Hf5In [P4/mmm] was studied in DFT-r2SCAN, where its lattice parameter along the a axis equals 3.139 Å and its unit cell dimension c equals 13.55 Å. tetragonal CuTiZr(1 0 0) surface [No. 129] (7.6 Å thick layer) was studied in DFT-r2SCAN, where its N(E) within ~0.2 eV of E<sub>F</sub> equals 1.063 states/eV per atom. Pb5S4Te [Immm] was studied in DFT-PBEsol, where its arithmetic mean of the Voigt and Reuss shear moduli equals 24.32 GPa, its VRH-averaged elastic modulus E equals 63.62 GPa, its Poisson's ratio from the Hill-averaged bulk and shear moduli equals 0.308, its v<sub>L</sub> (polycrystal) equals 3.336 km/s, its transverse acoustic velocity v<sub>T</sub> in polycrystalline form equals 1.758 km/s and its θ<sub>D</sub> from elastic constants equals 194.4 K. Within PET-OMat-S (machine-learned potential), a neutral vacancy on the molybdenum sublattice in hexagonal HfMoN<sub>3</sub>Zr [No. 187] (pure-element reservoirs, 48-atom supercell) is found to have a ΔE<sub>f</sub> of -0.65 eV. Within DFT-PBEsol, a neutral vacancy on the antimony sublattice (site 1 of 3) in trigonal AsIn<sub>4</sub>Sb<sub>3</sub> [No. 156] (32 atoms per supercell) is found to have a N(E) within ~0.4 eV of E<sub>F</sub> of 0.156 states/eV per atom. A neutral vacancy on the tungsten sublattice in rhombohedral CuNb<sub>4</sub>RuW<sub>2</sub> [No. 166] (32 atoms per supercell) was studied in DFT-HSE06, where its N(E) within ~0.4 eV of E<sub>F</sub> equals 0.458 states/eV per atom. orthorhombic Sr<sub>2</sub>SiO<sub>4</sub> (strontium orthosilicate) [No. 70] was studied in DFT-PBEsol (remark: doubtful), where its hole effective mass (harmonic mean over directions) equals 2.152 mₑ. The (010) surface of VPd11 [Cmmm] (11.6 Å film) was studied in HSEsol (remark: doubtful: it includes the strain energy of another functional's geometry), where its surface energy per unit area equals 1.74 J m-2. W substituting for Cu in CuMoO4-III [P-1] (1 in 4) was studied in DFT-PBEsol (remark: not the ground state; doubtful), where its N(E) within ~0.4 eV of E<sub>F</sub> equals 0.284 states/eV per atom, its total spin magnetic moment of the cell equals 0.000 Bohr magnetons and its maximum atom-resolved spin moment equals 0.000 Bohr magnetons. Within rev-vdW-DF2, the neutral xenon interstitial in alpha-Bi<sub>2</sub>O<sub>5</sub>Se (pure-element reservoirs, 32-atom supercell) is found to have a ΔE<sub>f</sub> of 3.43 eV. The (100) surface of MnCo5Zn2 [I4/mmm] (10.0 Å film) was studied in DFT-PBEsol, where its surface energy per unit area equals 2.28 J m-2. Within vdW-DF-C09, the (110) surface of Ir2CoPt [P4mm] (7.6 Å film) (remark: doubtful) is found to have a net magnetization of 0.41 μ_B/atom.